H/Si(110) (1 ML, one H on each top Si), Si atom (in SiH3; bonded to 3 H, and to Si of the surface) of the adsorbed product of the step Si-H* + SiH3(NiPr2) → Si-SiH3* + HNiPr2, coverage 0.80 per nm² by r²SCAN ΔSCF on r²SCAN+rVV10 geometries (remark: its lab check passed, but had no case like this; the product may have lower forms) → core-level Si 2p3/2 binding energy (from the vacuum level of the adsorbate-free surface, calibrated to one measured line) 104.73 eV, core-level Si 2p3/2 binding-energy shift (relative to the substrate's own line) 0.85 eV, initial-state part of the Si 2p3/2 shift (relative to the substrate's own line) -0.23 eV, final-state (screening) part of the Si 2p3/2 shift (relative to the substrate's own line) 1.08 eV
(100)-oriented Si0.5Ge0.5 with a bare surface (tilted dimers, p(2×2) superstructure), surface Si atom (bonded to Si and 2 Ge, and to As of the adsorbate; 0.7 Å below the adsorbate-free surface's top heavy atom) beside intact adsorbed AsH3, coverage 0.82 per nm² by HSE06 ΔSCF on r²SCAN+rVV10 geometries (remark: its lab check passed, but had no case like this; one random arrangement of the alloy; at best metastable, as a reacted form is lower) → core-level Si 2p3/2 binding energy (from the vacuum level of the adsorbate-free surface, calibrated to one measured line) 104.75 eV, core-level Si 2p3/2 binding-energy shift (relative to the substrate's own line) 0.53 eV